DFT results

* GaTe3 (No. 164): r²SCAN+D4 energy of formation -0.11 eV/atom
* ScHf4O9(OH) (No. 29): r2SCAN meta-GGA energy of formation -3.53 eV/atom
* NaLa2NS2 (No. 164): r2SCAN meta-GGA energy of formation -1.85 eV/atom
* NiZr7Te14 (No. 143): r2SCAN meta-GGA energy of formation -1.02 eV/atom